Computed values

- ordered Ge0.625Si0.375 (space group P-43m, no. 215): evGW@r2SCAN calculated energy gap 1.11 eV
- Ta10CoRh intermetallic (space group I4/mmm, no. 139): r2SCAN+rVV10 average DOS within approximately ±0.4 eV of the Fermi level 0.860 states/eV per atom, enthalpy of mixing ΔH_mix from the P4/mmm end members Ta5Rh and Ta5Co 6.599 meV/atom
- ordered InP0.2As0.8 (space group Imm2, no. 44): PBEsol calculated energy gap 0.00 eV
- AlAsO4 (space group F-43m, no. 216): BLYP (remark: without LO-TO splitting) top zone-centre optical mode 1043 1/cm